DFT results

hybrid DFT (HSE06) gives cubic HfCu3 [Pm-3m] (on the lattice of VCu3) a theoretical VBM–CBM gap of 0.00 eV. WC gives HfMoGe [Pnma] a theoretical VBM–CBM gap of 0.00 eV.